We ran HSE06-D3(BJ)//r²SCAN+rVV10 on the etch step (*N)2(*NH)Si(SH) + HF(g) + H2O(g) → (*N)2SiF(SH) + *NH2 + H2O(g) (HF breaking the Si-N back bond (to *NH), with H2O as the proton's relay) on β-Si3N4(0001) with 6.0 NH2 and 6.0 NH per nm² (1.50 nm² cell) (remark: the path runs on past a lower adduct) and found that its calculated gap of the thin slab with its surface states (after the step, with any gaseous product gone) is 4.46 eV, its highest occupied level of the slab (after the step, with any gaseous product gone, relative to vacuum) is -5.43 eV and its lowest unoccupied level of the slab (after the step, with any gaseous product gone, relative to vacuum) is -0.97 eV.

When the reaction Y-O-H* + GaMe3 → Y-O-GaMe2* + CH4 (next cycle's ligand exchange; following O-H* + YCp3 → O-Y(C5H5)2* + CpH and then O-Y(C5H5)2* + H2O → O-Y(C5H5)(OH)* + CpH and then O-Y(C5H5)(OH)* + H2O → O-Y(OH)2* + CpH; the grafted Y is bonded to three O and one OH of the surface) on (101) surface of α-cristobalite SiO2 with 4.9 Q³ silanols per nm² (1.63 nm² cell) is calculated with HSE06-D3(BJ)//r²SCAN+rVV10 (remark: a surface group had already gained or lost an atom, unlike in the equation; the starting fragment isn't quite the equation's), the calculated gap of the thin slab with its surface states (before the step) is 6.60 eV, the highest occupied level of the slab (before the step, relative to vacuum) is -7.75 eV, the lowest unoccupied level of the slab (before the step, relative to vacuum) is -1.15 eV, the calculated gap of the thin slab with its surface states (at the transition state) is 5.24 eV, the calculated gap of the thin slab with its surface states (after the step, with any gaseous product gone) is 4.97 eV and the highest occupied level of the slab (after the step, with any gaseous product gone, relative to vacuum) is -6.40 eV.

We ran HSE06-D3(BJ)//r²SCAN+rVV10 on the etch step CH2F2(g) → CH2F (on 1 Ge) + F (on 1 Si) (CH2F2 breaking its C-F bond) on adsorbate-free Si0.5Ge0.5(100)-p(2×2) (buckled dimers) (1.22 nm² cell) (remark: its k-points omit Γ, so the gap may be too wide; one random arrangement of the alloy) and found that its calculated gap of the thin slab with its surface states (before the step) is 0.92 eV, its highest occupied level of the slab (before the step, relative to vacuum) is -5.42 eV, its lowest unoccupied level of the slab (before the step, relative to vacuum) is -4.51 eV, its calculated gap of the thin slab with its surface states (at the transition state) is 0.99 eV and its calculated gap of the thin slab with its surface states (with the products adsorbed) is 0.85 eV.

We ran HSE06-D3(BJ)//r²SCAN+rVV10 on the etch step H(g) → H (on the site's neighbour Si), with the surface's Si-Si parted (the first reaction of H• near the Sn-Si back bond of (*Si)2(*SiH)SnH; Sn in place of the reacting Si atom) on (2×1) Si(100) with one hydrogen atom chemisorbed on each atom of the surface dimers (1.18 nm² cell) (remark: its k-points omit Γ, so the gap may be too wide) and found that its calculated gap of the thin slab with its surface states (before the step) is 2.08 eV, its highest occupied level of the slab (before the step, relative to vacuum) is -5.39 eV, its lowest unoccupied level of the slab (before the step, relative to vacuum) is -3.31 eV and its calculated gap of the thin slab with its surface states (with the products adsorbed) is 1.18 eV.

We ran HSE06-D3(BJ)//r²SCAN+rVV10 on the reaction N-H* + SiH3(NiPr2) → N-SiH3* + HNiPr2 (first ligand exchange) on aminated monoclinic HfO2(001), with 3.8 bridging NH2 and 3.8 bridging OH per nm² (1.06 nm² cell) and found that its calculated gap of the thin slab with its surface states (before the step) is 5.33 eV, its highest occupied level of the slab (before the step, relative to vacuum) is -6.71 eV, its lowest unoccupied level of the slab (before the step, relative to vacuum) is -1.38 eV, its calculated gap of the thin slab with its surface states (at the transition state) is 4.34 eV, its calculated gap of the thin slab with its surface states (after the step, with any gaseous product gone) is 4.59 eV and its highest occupied level of the slab (after the step, with any gaseous product gone, relative to vacuum) is -6.53 eV.

When the etch step (*Ge)SiF3 + HF(g) → *GeH + SiF4(g) (HF breaking the last Si-Ge back bond) on Ge(111), with one H on each top Ge atom (1.25 nm² cell) is calculated with HSE06-D3(BJ)//r²SCAN+rVV10 (remark: its k-points omit Γ, so the gap may be too wide), the calculated gap of the thin slab with its surface states (before the step) is 1.82 eV, the highest occupied level of the slab (before the step, relative to vacuum) is -5.27 eV, the lowest unoccupied level of the slab (before the step, relative to vacuum) is -3.45 eV, the calculated gap of the thin slab with its surface states (at the transition state) is 1.83 eV, the calculated gap of the thin slab with its surface states (after the step, with any gaseous product gone) is 1.82 eV and the highest occupied level of the slab (after the step, with any gaseous product gone, relative to vacuum) is -4.87 eV.